Q: What does HSE06 on r2SCAN+rVV10 geometries give for a Pca2_1 Hf0.5Zr0.5O2 (011) slab in vacuum (5 cation layers) ([001] polar axis, Hf and Zr on alternating atomic planes, pristine surfaces) (remark: not checked against measurements; it may have no barrier to the lower form; only metastable; the k-mesh can miss a band edge)?
A: The electron affinity from the bulk CBM at the positive polar surface is 0.54 eV and the EA (bulk band edge, negative polar face) is 2.08 eV.

Q: What does r2SCAN+rVV10 give for a Pca2_1 HfO2 (111) slab in vacuum (2 cation layers) (P ∥ c, 4 H2O(ads) per face, 45 Å² cell) (remark: not checked against measurements; some molecules are loosely bound and turn easily; sensitive to the arrangement of H; the k-mesh can miss a band edge)?
A: The electron affinity from the bulk CBM at the positive polar surface is 0.68 eV and the EA (bulk band edge, negative polar face) is 1.07 eV.